First-principles data

Within r²SCAN+rVV10, hydroxylated m-ZrO2(-111) (4.5 bridging OH/nm²) after adsorption of 6.0 HF/nm² (simulation cell with a 1.33 nm² cross-section parallel to the surface) (remark: a rebuilt layer, which a real surface needn't reach; from a provisional projection) is found to have a mean ICOHP per H–O bond, added H with 1 O neighbours of -9.05 eV and a mean hydrogen–oxygen bond order (ICOBI) for added hydrogen bound to 1 O of 0.73.
Within transition-state theory on rev-vdW-DF2//r²SCAN+rVV10, (tert-butyl)(dimethylamino)dimethylsilane adsorbed on amorphous SiO2 with 4.1 OH per 100 Å² of surface (10 Pa gas pressure, 1.45 nm² cell) (remark: not checked against measurements; one patch of a glass that a learned potential made; the slab has a lower form) is found to have a log10(θ) at adsorption-desorption equilibrium for the intact molecule, 250 °C, reactions ignored of -6.3.